DFT results

Calculations on the Bi-S pair (BiSi–SSi) in diamond cubic silicon (space group Fd-3m) (charge 0, spin 1/2, about Cs symmetry, nucleus: Si with 1 S at 2.33 Å and 3 Si at 2.33 to 2.35 Å, with the most spin, mean of 2 alike) with HSE (remark: probably depends on the cell's size) yield a Voronoi atomic spin population ρ of 0.104 electrons, a s-orbital spin population in the atom's PAW sphere of 0.004 electrons, an integrated p spin density inside the atomic PAW sphere of 0.034 electrons and an integrated d spin density inside the atomic PAW sphere of 0.001 electrons.

Calculations on zirconium mononitride (space group Fm-3m) (under uniaxial compression along [100], all other stress components relaxed) with GGA-PBEsol (remark: past the first instability in r2SCAN) yield a true compressive stress at 26% compression of 346.0 GPa.

With HISS + one-dimensional multiphonon theory with HSE06 coupling, we obtain for the N-vacancy pair (NO–VIn) in c-indium(III) oxide (at the In site with 6 O neighbors (average distance 2.19 Å), spin moment 1 μB in the +1 charge state and 2 μB in the 0 charge state, with the +1 charge state in a metastable structure) (remark: one charge is never the lowest (negative U); other routes probably dominate; such values missed their lab check badly, and real capture can be far faster) a direct non-radiative multiphonon capture cross-section for electrons at 300 K, defect initially in charge state +1 of 8.9e-16 cm².

Calculations on the N-S pair (NO–SO) in monoclinic hafnia (space group P21/c) (lowest-energy configuration for each charge state) with DD-r2SCAN (remark: not checked against measurements) yield a relaxation volume in charge state -1 with the Fermi level at the valence band maximum of 6.3 Å^3, a defect relaxation volume in charge state -1 at EF = E_CBM of 5.1 Å^3, a dΔE_f/dε for (001) in-plane biaxial strain (positive in tension), q = -1, εF = 0 at the VBM of -342 meV/% and a dE_f/dε (uniaxial stress ∥ [100], tensile ε > 0, q = -1, EF = E_VBM) of -71 meV/%.

Calculations on a free-standing (110) slab, 4.8 nm thick, of copper dialuminide (space group I4/mcm) (45-atomic-layer slab with two Al-terminated surfaces, each cleaved 1.35 Å above the underlying Al layer) with PBEsol on rescaled r2SCAN geometries (remark: this method missed its lab check on elements' work functions) yield an electron work function of 4.45 eV.

With r²SCAN, we obtain for the P-vacancy pair (PSi–VSi) in 4H-silicon carbide (4H polytype, charge -2, C1 but nearly Cs symmetry, local vibrational mode: the 3rd highest of 3 found about its light atoms, mostly of atoms other than the defect's P, in a phonon gap) (remark: its lab check passed, but had no case like this) a Δν_harm (¹²C→¹³C, one C at 1.86 Å from defect P) of -17.5 cm^-1.

Calculations on a B atom occupying an O lattice site (BO) in wurtzite zinc(II) oxide (q = +3, B displaced from the lattice site on relaxation, similar to a vacancy–interstitial complex) with r²SCAN yield an off-centre shift of boron relative to the lattice site of 2.61 Å.

Calculations on a Si atom (bonded to 2 O at 1.63 to 1.77 Å and 2 C at 1.86 to 1.88 Å; 3.2 Å from the defect's centre; 0.7 Å into the 4H-SiC from the interface) at a Si vacancy (charge +1; spin moment 1 μB; 0.7 Å into the 4H-SiC from the interface) in a stack of SiO2 film on (11-20)-oriented 4H-SiC with r2SCAN ΔSCF on HSE06 geometries (remark: atoms' shifts narrowly missed their lab check; one small model of the interface; the mean of any spin-split line; includes a wider rearrangement of the stack; atoms move off their sites; the frozen core made Si's shifts 12% too large in test molecules) yield an EB(Si 2p) − ⟨EB⟩(Si 2p inside defect-free 4H-SiC) of 2.22 eV.

With r2SCAN+rVV10, we obtain for zinc- and tungsten-doped TiO2 anatase (1 Zn and 1 W in place of titanium in 16 formula units) (minimum-energy arrangement among those tried, cell and ions relaxed to zero stress, Pmm2) (remark: not checked against measurements) an average length of the bonds to titanium of 1.943 Å, a minimum Ti bond distance d_min of 1.854 Å, a Ti effective coordination number of 5.9, a Δr_max(Ti) from the ideal site of 0.11 Å, an average length of the bonds to zinc of 2.040 Å and a minimum Zn bond distance d_min of 1.980 Å.

Calculations on the C-Ca pair (CO–CaAl) in alpha-aluminum oxide (charge -1, spin 1, about C1 symmetry, nucleus: Al with 5 O at 1.86 to 2.01 Å and 1 C at 1.94 Å, 1.94 Å from the atom with the most spin) with DD-PBE0 on HSE06 geometries yield a ²⁷Al quadrupolar coupling constant of -9.73 MHz and a Voronoi atomic spin population ρ of 0.053 electrons.

Calculations on the transition state of the gas-phase protolysis NbH3Cp2 + N2H4 → NbH3(NH2NH)Cp + CpH (on the singlet potential energy surface) with ωB97X-D3(BJ) yield an imaginary frequency ν‡ (absolute value) of 1123 cm^-1 and a Hirshfeld fragment charge (first reactant) of -0.15 e.

With r2SCAN with a full core hole, we obtain for the mean spectrum of 8 random O atoms in amorphous In-Ga oxide (In:Ga = 3:1) (defect-free, quenched sample 8, 1 eV broadening, energy scale calibrated to ZnO's measured peak) (remark: such values missed their lab check; a learned potential made the glass) an oxygen K-edge photoabsorption onset (defined by σ reaching 0.25 Mb) of 531.67 eV, an absorption-weighted mean photon energy ⟨E⟩ at the O K edge from 528 to 548 eV of 538.46 eV, an energy of the 1st of 2 peaks in the oxygen K-edge X-ray absorption spectrum of 533.8 eV and a photon energy of O K-edge absorption peak 2 of 2 of 539.1 eV.

With r²SCAN, we obtain for a Zn atom (bonded to 4 O; 3.30 Å from the defect) at interstitial H (charge -1; as H on metal; nearest metals Zn at 1.6 Å, In at 2.6 Å, Zn at 2.7 Å, Ga at 3.1 Å and Zn at 3.1 Å) in amorphous oxide with a metal composition of In:Ga:Zn = 5:1:6 (remark: such values missed their lab check; a learned potential made the glass; usually not the lowest form at this charge; includes a lasting rearrangement of the glass) a ⁶⁷Zn quadrupolar coupling constant C_Q of 20.5 MHz and a η (EFG) of 0.52.

With r²SCAN, we obtain for the Si-vacancy pair (SiGa–VGa) in α-gallium(III) nitride (charge -2, C1 symmetry, local vibrational mode: the 5th highest of 6 found about its light atoms, in a phonon gap) (remark: its lab check passed, but had no case like this; the defect has a further local mode, which wasn't calculated) a ν_harm of 408 cm^-1 and a harmonic vibrational frequency with silicon-30 substituted for the defect's silicon-28 atom of 402 cm^-1.

Calculations on the band of the bend of GeH bonded to three Ge (8 modes per cell) at the reacting site after the step Ge-H* + Hf(NMe2)4 → Ge-Hf(NMe2)3* + HNMe2 on fully H-covered Ge(111) surface (one terminal H per first-layer Ge) (lateral cell size 1.2 nm²) with GGA-PBEsol (remark: the product may have lower forms) yield an intensity-weighted band centre (harmonic) of 543 cm^-1.

Calculations on the reaction O-SiH2(NHtBu)* + HCOOH → O-SiH2(O2CH)* + tBuNH2 (co-reactant's ligand exchange; following O-H* + SiH2(NHtBu)2 → O-SiH2(NHtBu)* + tBuNH2; the grafted Si is bonded to one O of the surface) on (101)-oriented alpha-cristobalite SiO2 with a silanol number of 4.9 OH/nm2 (all single silanols) (periodic cell with a 1.63 nm² cross section) with r2SCAN+rVV10 (remark: not checked against measurements) yield an energy of adsorption of the unreacted species (exothermic taken as negative) of -0.73 eV, a reaction energy from separated reactants to separated products of 0.02 eV and an overall reaction energy at the most favourable site found (isolated reactants → isolated products) of -0.20 eV.

With PBEsol ΔSCF on r2SCAN+rVV10 geometries, we obtain for a surface Ru atom (bonded to 4 H and 9 Ru; 0.1 Å above the adsorbate-free surface's top heavy atom) beside intact adsorbed SO2 on H/Ru(0001) (1 ML, fcc hollow) (surface coverage 0.99 nm⁻²) (remark: a bond of the surface opens) a Ru 3d5/2 BE (vs. EF, one-point calibration to experiment) of 279.90 eV and a ruthenium 3d5/2 core-electron binding energy shift (ΔCEBE) from the same level in the substrate of -0.10 eV.

Calculations on an O atom (bonded to 2 In and 2 Zn; 3.32 Å from the defect) at an O vacancy (charge 0; the missing O was bonded to 2 In and 2 Zn; nearest metals Zn at 1.7 Å, In at 1.8 Å, In at 2.1 Å, Zn at 2.3 Å and Zn at 3.0 Å) in non-crystalline In-Zn oxide of metal composition In:Zn = 1:1 with LAK on r2SCAN geometries (remark: such values missed their lab check; a learned potential made the glass) yield a C_Q(¹⁷O) of -1.27 MHz.

Calculations on nitrogen on the oxygen site near the interface of a-HfO2 on a-InGa3Zn2O8 (distance to interface 1 = 0.6 Å, in a-InGa3Zn2O8, nearest neighbors 1 × Ga, 1 × Hf, 1 × Zn) with HISS (remark: one site in one model; a metastable level in HSE06; the glass itself may hold the carrier; includes a wider rearrangement of the stack; not converged with the cell's size; the same calculation in HSE06 missed its lab check) yield a (+1/0) charge transition level above the VBM of amorphous InGa3Zn2O8 of 3.47 eV.

With HISS, we obtain for the B-vacancy pair (BAl–VN) in wurtzite aluminum nitride (spin state with total moment 1 μB for defect charge 0 and 0 μB for defect charge -1) (remark: a lower electronic state was found; such values missed their lab check) a vertical photoionization energy for electron emission from charge state -1 of 3.24 eV and a vertical emission energy for radiative capture of a hole by the defect in charge state -1 of 3.38 eV.

Calculations on Y on Zr's site next to Y on Zr's site in monoclinic ZrO2 (space group P21/c) (charge 0, atom: O with 1 O at 1.49 Å, 2 Zr at 2.24 to 2.26 Å and 1 Y at 2.34 Å, 2.3 Å from the defect) with PBEsol ΔSCF on r2SCAN geometries (remark: such values missed their lab check; less sure, as charge may have moved towards the hole) yield an O 1s core-level shift relative to the same site in the perfect crystal of 2.68 eV and an O 1s core-level binding energy shift relative to the average over O sites in the perfect crystal of 2.45 eV.

Calculations on a free-standing (111) slab, 3.07 nm thick, of scandium trialuminide (space group Pm-3m) (13 layers of atoms, upper face decorated with ordered oxygen adatoms (3.5 nm⁻²), J ∥ [1-21], T = 300 K) with RPBE on rescaled r2SCAN geometries (remark: not checked against measurements) yield a ballistic electrical conductance per unit width with a rigid -0.2 eV shift of the Fermi level of 15.1 G₀/nm, a ballistic electrical conductance per unit width with a rigid -0.1 eV shift of the Fermi level of 14.5 G₀/nm, a ballistic electrical conductance per unit width with a rigid +0.1 eV shift of the Fermi level of 13.7 G₀/nm and a ballistic electrical conductance per unit width with a rigid +0.2 eV shift of the Fermi level of 14.0 G₀/nm.

Calculations on the band of the Ga-F stretch of F bonded to Ga and W (mixed with the Zn-O stretch of OH bonded to two Zn; one mode per cell) at the reacting site after the step O-H* + WF6 → O-WF5* + HF on amorphous InGaZnO4 with 6.9 OH per nm² (1.2 nm² cell) with rev-vdW-DF2 (remark: not checked against measurements; one small patch, and a learned potential made the glass; the product may have lower forms; less sure, as it couples to atoms that were held) yield an IR intensity per cell with the field normal to the surface of 1.9 km/mol.

Calculations on H substituting for one Nb atom at a depth of 2.2 Å in Nb(110) (vacancy formation included, H at the side of the vacancy) with r2SCAN+rVV10 on rescaled rev-vdW-DF2 geometries (remark: the same calculation in rev-vdW-DF2 missed its lab check on pure metals; metastable, as a structure with a displaced host atom lies over 1 eV lower) yield a replacement energy of Nb by H, with ½ H2(g) as the H source and solid Nb as the Nb reservoir of 2.20 eV and an energy of the impurity at this site relative to the same kind of site 4.6 Å deep (negative means more stable here) of 0.15 eV.

With ωB97X-D3(BJ), we obtain for the abstraction reaction H + V(N(CH3)2)4 → V(CH3NCH2)(N(CH3)2)3 + H2 (gas phase) (remark: a ground state's spin is unsure) a Hirshfeld charge q(V) in the first product of 0.36 e.

Calculations on gaseous AlH(CH3)(OOH) with ωB97X-D3(BJ) yield a net dipole moment of 1.35 D.

With r²SCAN, we obtain for the Be-vacancy pair (BeGa–VO) in β-gallium(III) oxide (space group C2/m) (6 O around the Ga site (mean 2.00 Å) and 3 Ga around the O site (mean 1.87 Å), M = 1 μ_B for charge 0, 0 μ_B for charge -1, charge 0 in its metastable form) (remark: one charge is never the lowest (negative U); such energies were too low in their lab check) an Eem^vert (e⁻ capture, initial q = 0) of 0.24 eV and a vertical photoionization energy for electron emission from charge state -1 of 2.60 eV.

With r2SCAN-D4//ωB97X-D3(BJ), we obtain for the gas-phase protolysis SiH2Cl2 + HBr → SiHBrCl2 + H2 a ΔrH(298 K) of -80.9 kJ/mol.

With HSE, we obtain for Ga-substituted wurtzite Zn0.67Mg0.33O (cation-site fraction 4.17%) with compensating cation vacancies (cation-site fraction 2.08%) (cell and ions relaxed to zero stress, one Zn29Mg16Ga2O48 SQS cell, single ferroelectric domain) (remark: the same calculation in r2SCAN+rVV10 missed its lab check) a piezo coefficient d33 of 13.6 pm/V, a piezo coefficient d31 of -6.0 pm/V, a piezo coefficient d15 of -8.9 pm/V and a d33,f (clamped film, along c) of 7.39 pm/V.

Calculations on the recoil ejection of TiF from the surface of initially bare TiN(100), then modified (added F: 1.4 per nm²) (kick along the outward normal to the group TiF as a whole, which has 5 Ti-N bonds to the surface and whose Ti lies 1.83 Å below the highest atom, 0.71 nm² cell at 0 K, one trajectory after a recoil of 8.762 eV) with r2SCAN molecular dynamics yield a restoring force on TiF at 149.82 fs of 0.42 eV/Å.

With ωB97M-V/C-PCM//B3LYP-D4, we obtain for Si–O scission in SiO2 by NH2OH(aq) (attacking atom: O, cluster model: SiF3-OSiH3) (3 additional explicit water molecules, 1 M etchant, associative mechanism) (remark: this method missed its lab check) a Gibbs energy change ΔG for forming the prereaction complex from the separated reactants at 25 °C of 29.0 kJ/mol, a Gibbs energy of activation Δ‡G for TS1 measured from the isolated reactants (formation of the Si-O bond, 25 °C) of 31.0 kJ/mol, a free-energy difference at 25 °C (first intermediate, an adduct, minus separated reactants) of 25.2 kJ/mol, a ΔG‡(TS2, H transfer) measured from the separated reactants at 25 °C of 37.2 kJ/mol, a relative free energy at 25 °C of the adduct formed as the second intermediate, with the sum of the isolated reactants set to zero of -11.4 kJ/mol and a relative Gibbs energy of the third transition state (Si-O bond formation, 25 °C, separated reactants = 0) of 4.4 kJ/mol.

Calculations on RhF6 adsorbed on Si-terminated MnP-type RhSi(011) (axes b < a < c) precovered with 20.2 Rh per nm² (1.58 nm² cell) with rev-vdW-DF2 (remark: an adsorbed state may be short-lived) yield a net Bader charge of the adsorbate of -1.75 e, a Δφ on adsorption of 1.36 eV and a highest harmonic vibrational frequency of the adsorbate of 601 cm^-1.